BaHgSb₂Sr (space group Cmc2₁, No. 36) was studied in hybrid DFT (HSE06), where its mean electron mass equals 0.12 electron masses.